DFT results

Ga5AlAsSb5 in P3m1 / revPBE0 / calculated widest DOS gap near the Fermi level EF: 0.338 eV / calculated energy gap between occupied and unoccupied states: 0.338 eV
monoclinic Zr2Hf3S4Se6 in Cm / rVV10 / bulk modulus: 36 GPa
tetragonal PtCoFe2 in I-4m2 / GGA-PBEsol / heat of formation: -0.06 eV per atom
orthorhombic Cd2Mg6KRbP6 in Fmm2 / HSE / excess enthalpy over a mechanical mixture of Pmm2 KMg3CdP3 and Pmm2 RbMg3CdP3: 0.334 meV atom⁻¹
monoclinic CrPO4F in C2/c / r²SCAN / unit-cell parameter a: 6.622 angstrom / b: 7.758 angstrom / lattice parameter c: 7.124 angstrom
rhombohedral Sc8C3O in R-3m, neutral C_{i} defect, pure-element reservoirs, 48-atom supercell / MACE-MPA-0 (machine-learned potential) / E_form: -1.37 eV
orthorhombic GaFe14Ge in Cmmm / r²SCAN / unit-cell parameter a: 6.010 angstrom / b: 8.005 angstrom / lattice parameter c: 7.979 angstrom
orthorhombic BiNi in Cmcm / r²SCAN / unit-cell parameter a: 3.721 angstrom / b: 10.02 angstrom / lattice parameter c: 4.006 angstrom
trigonal BiNiTe in P3m1, Sb_{Bi} defect, 1 of 9 replaced / BLYP / DOS near EF (about ±0.4 eV): 0.463 states/eV per atom
CSn3 in Pmmn / r²SCAN / volumetric mass density: 6.162 g cm⁻³ / mean nearest-neighbour (NN) spacing: 2.212 angstrom / unit-cell parameter a: 3.694 angstrom / b: 8.308 angstrom / lattice parameter c: 6.465 angstrom / mean nearest-neighbor distance dNN(Sn): 2.215 angstrom
orthorhombic SnAu3Sb2 in Fmmm / r2SCAN+SOC / calculated band gap Eg: 0.00 eV
C54 TiGe2 in Fddd, (001) surface, 4.4 Å film / LDA / work function φ: 4.13 eV